Relaxed structures from a DFT study of C on As's site next to a vacancy of As in AlAs (F-43m)

They can include metastable forms, forms that only their symmetry keeps from distorting, and reference structures, such as a clean host or a free molecule. Many lattices were held, and may come from another functional. Learned potentials proposed many of the starting structures, and made any amorphous part.

A supercell with the defect (108 Al, 106 As and 1 C atoms, charge +2), relaxed in r2SCAN:
215
Lattice="0 0 17.0359 0 17.0361 0 -17.0361 0 0" pbc="T T T"
Al -8.54 2.831 0.002
Al -2.824 2.901 0.009
Al -5.67 5.701 0.002
Al -2.788 8.555 0.005
Al -11.395 16.985 0.005
Al -5.74 17.021 0.009
Al -16.743 11.542 0.298
Al -14.381 13.903 0.298
As -9.966 1.396 1.413
As -4.298 1.459 1.372
As -12.768 4.268 1.428
As -7.12 4.28 1.407
As -1.415 4.296 1.419
As -15.608 7.109 1.42
As -9.954 7.115 1.422
As -4.235 7.127 1.413
As -7.107 9.929 1.428
As -12.804 9.965 1.414
As -1.327 9.986 1.398
C -15.537 12.698 1.443
As -9.948 12.769 1.42
As -12.825 15.524 1.398
As -7.134 15.613 1.419
As -15.583 1.433 1.466
As -4.272 12.744 1.466
Al -14.341 11.502 2.596
Al -8.544 0.005 2.849
Al -11.356 2.834 2.84
Al -0.004 2.893 2.822
Al -14.195 5.69 2.838
Al -8.536 5.697 2.844
Al -2.844 5.705 2.849
Al -11.384 8.545 2.841
Al -5.674 8.517 2.84
Al -2.784 11.297 2.834
Al -8.529 11.356 2.838
Al -5.732 14.201 2.822
Al -14.137 16.981 2.834
Al -5.727 2.888 2.852
Al -17.024 8.528 2.852
Al -16.471 13.631 2.873
Al -11.367 14.184 2.852
Al -3.19 0.351 3.174
As -15.583 9.997 4.186
As -12.836 12.743 4.186
As -1.353 12.792 4.165
As -15.632 15.55 4.165
As -12.778 1.412 4.256
As -7.102 1.418 4.258
As -1.375 1.441 4.279
As -15.613 4.261 4.26
As -9.941 4.258 4.258
As -4.258 4.263 4.258
As -12.779 7.102 4.258
As -7.098 7.102 4.258
As -1.414 7.103 4.261
As -9.942 9.94 4.258
As -4.251 9.939 4.256
As -7.1 12.774 4.26
As -9.943 15.61 4.261
As -4.279 15.572 4.279
Al -14.196 8.556 5.644
Al -11.395 11.357 5.644
Al -5.714 0.006 5.715
Al -14.195 2.831 5.675
Al -8.525 2.845 5.686
Al -2.845 2.875 5.715
Al -17.028 5.691 5.681
Al -11.361 5.681 5.68
Al -5.684 5.686 5.686
Al -8.521 8.522 5.68
Al -2.836 8.515 5.682
Al -17.015 11.331 5.661
Al -5.67 11.356 5.675
Al -14.171 14.176 5.661
Al -8.53 14.189 5.68
Al -2.762 14.19 5.665
Al -17.03 16.959 5.666
Al -11.355 17.032 5.682
As -15.621 1.386 7.065
As -9.94 1.418 7.1
As -4.258 1.419 7.1
As -12.781 4.255 7.096
As -7.099 4.26 7.099
As -1.407 4.27 7.109
As -15.606 7.119 7.081
As -9.938 7.099 7.098
As -4.258 7.101 7.1
As -12.779 9.94 7.095
As -7.094 9.942 7.096
As -1.415 9.941 7.089
As -15.614 12.775 7.084
As -9.958 12.767 7.081
As -4.225 12.782 7.065
As -12.78 15.611 7.089
As -7.109 15.604 7.109
As -1.411 15.608 7.112
Al -8.528 0 8.527
Al -2.839 0 8.526
Al -17.026 2.825 8.51
Al -11.361 2.839 8.521
Al -5.684 2.845 8.523
Al -14.196 5.685 8.512
Al -8.521 5.681 8.52
Al -2.839 5.688 8.528
Al -17.026 8.523 8.514
Al -11.359 8.519 8.517
Al -5.678 8.522 8.521
Al -14.195 11.355 8.515
Al -8.524 11.356 8.512
Al -2.829 11.356 8.512
Al -17.019 14.179 8.525
Al -11.363 14.187 8.513
Al -5.664 14.187 8.509
Al -14.195 17.026 8.512
As -12.783 1.413 9.936
As -7.1 1.419 9.938
As -1.415 1.418 9.937
As -15.615 4.254 9.938
As -9.939 4.258 9.937
As -4.259 4.26 9.938
As -12.779 7.099 9.938
As -7.097 7.1 9.937
As -1.414 7.108 9.939
As -15.614 9.941 9.939
As -9.938 9.94 9.938
As -4.253 9.944 9.936
As -12.78 12.775 9.939
As -7.094 12.776 9.938
As -1.415 12.773 9.938
As -15.612 15.612 9.938
As -9.947 15.611 9.938
As -4.257 15.612 9.937
Al -17.024 0 11.349
Al -2.839 14.185 11.349
Al -14.196 2.827 11.367
Al -8.521 2.84 11.358
Al -2.837 2.843 11.35
Al -17.024 5.697 11.361
Al -11.358 5.678 11.356
Al -5.679 5.682 11.358
Al -14.194 8.521 11.361
Al -8.518 8.518 11.356
Al -2.835 8.525 11.361
Al -17.024 11.361 11.362
Al -11.36 11.355 11.361
Al -5.667 11.357 11.367
Al -14.2 14.185 11.362
Al -8.536 14.184 11.361
Al -11.364 17.032 11.361
Al -5.682 17.033 11.35
As -15.611 1.387 12.808
As -9.942 1.418 12.776
As -4.26 1.421 12.774
As -12.78 4.256 12.777
As -7.098 4.259 12.777
As -1.422 4.27 12.769
As -15.62 7.124 12.801
As -9.936 7.097 12.775
As -4.257 7.103 12.776
As -12.779 9.94 12.782
As -7.095 9.941 12.777
As -1.403 9.94 12.784
As -15.614 12.775 12.794
As -9.963 12.78 12.801
As -4.226 12.772 12.808
As -12.779 15.6 12.784
As -7.11 15.619 12.769
As -1.412 15.609 12.762
Al -2.826 17.024 14.144
Al -11.361 2.836 14.196
Al -5.681 2.842 14.195
Al -17.02 2.871 14.164
Al -14.191 5.686 14.191
Al -8.518 5.679 14.196
Al -2.833 5.694 14.195
Al -11.356 8.517 14.192
Al -5.676 8.522 14.196
Al -17.017 8.565 14.248
Al -14.187 11.348 14.227
Al -2.79 11.341 14.23
Al -8.525 11.352 14.191
Al -11.404 14.178 14.248
Al -5.71 14.181 14.164
Al -0.009 14.206 14.189
Al -14.18 16.987 14.23
Al -8.534 17.03 14.196
As -12.781 1.408 15.624
As -7.105 1.42 15.613
As -1.455 1.44 15.598
As -15.615 4.261 15.617
As -9.941 4.257 15.615
As -4.259 4.266 15.612
As -12.776 7.098 15.613
As -7.097 7.102 15.615
As -1.412 7.107 15.617
As -9.938 9.937 15.613
As -4.247 9.941 15.624
As -7.1 12.775 15.617
As -9.947 15.609 15.617
As -4.279 15.652 15.597
As -15.624 10.01 15.694
As -1.286 12.741 15.709
As -12.849 12.785 15.694
As -15.58 15.482 15.71
Al -16.693 0.308 16.705
Al -3.147 13.854 16.705
Al -14.164 2.869 17.03
Al -17.016 5.705 17.03
Al -11.355 5.687 17.032
Al -14.186 8.53 17.026
Al -8.526 8.516 17.032
Al -11.369 11.347 17.026
Al -5.708 11.325 17.03
Al -8.545 14.177 17.03
